DFT results

r²SCAN+rVV10 predicts that C13H15NO3 (Cc) has a volume of 9 Å3/atom.

r2SCAN predicts that Mn4Pd5Pt (C2/m) has a volume of 15 Å3/atom.